Computed values

Crystal	Case	Functional	Remark	Result
tetragonal P42/nmc Hf0.25Zr0.75O2 with Al substituting 6.25% of the cation sites and charge-compensating vacancies on 1.56% of the O sites	zero external stress, random alloy modelled by one Zr23Hf7Al2O63 SQS	r2SCAN+rVV10	the cell is held, and may deform if free	mean Born effective charge of Al 3.24 e; mean Born effective charge of Zr 5.35 e; mean Born effective charge of Hf 5.25 e; mean Born effective charge of O -2.64 e
polar orthorhombic (Pca21) Hf0.75Zr0.25O2 with Al on 6.25% of the cation sites and compensating vacancies on 1.56% of the O sites	stress-free, one quasi-random Hf23Zr7Al2O63 cell	r2SCAN+rVV10	-	mean Born effective charge of Al 3.35 e; mean Born effective charge of Hf 5.17 e; mean Born effective charge of Zr 5.26 e; mean Born effective charge of O -2.58 e
wurtzite-type Al0.67Sc0.33N with calcium substituted on 4.17% and hafnium on 4.17% of the cation sites	zero external stress, random alloy modelled by one Al28Sc16Hf2Ca2N48 SQS	r2SCAN+rVV10	-	mean Born effective charge of Al (perpendicular to c) 2.67 e; mean Born effective charge of Al (along c) 2.77 e; mean Born effective charge of Sc (perpendicular to c) 3.00 e; mean Born effective charge of Sc (along c) 3.26 e; mean Born effective charge of Hf (perpendicular to c) 3.60 e; mean Born effective charge of Hf (along c) 4.39 e
wurtzite AlN:Mg,Hf (25 cation% Mg, 25 cation% Hf, substituted as whole cation columns along c)	Al24Mg12Hf12N48 periodic cell, no epitaxial constraint, relaxed lattice	r2SCAN+rVV10	-	mean Born effective charge of Al (perpendicular to c) 2.64 e; mean Born effective charge of Al (along c) 2.72 e; mean Born effective charge of Mg (perpendicular to c) 1.89 e; mean Born effective charge of Mg (along c) 2.15 e; mean Born effective charge of Hf (perpendicular to c) 3.50 e; mean Born effective charge of Hf (along c) 4.32 e
Al-W co-doped m-HfO2 (P21/c), 6.25 cat% Al and 3.12 cat% W	zero external stress, random alloy modelled by one Hf29Al2WO64 SQS	r2SCAN+rVV10	-	mean Born effective charge of Al 3.46 e; mean Born effective charge of Hf 5.13 e; mean Born effective charge of W 6.53 e; mean Born effective charge of O -2.54 e